{"compound": "antimony monohydride", "space_group": "Ama2", "method": "LDA", "lowest zone-center optical phonon frequency (negative if imaginary) [cm^-1]": 47.80}
{"compound": "AuIrSc4", "space_group": "P4/mmm", "system": "on the lattice of Ti4IrAu", "method": "PET-OMat-S (machine-learned potential)", "lowest zone-center optical phonon frequency (negative if imaginary) [cm^-1]": 74.81}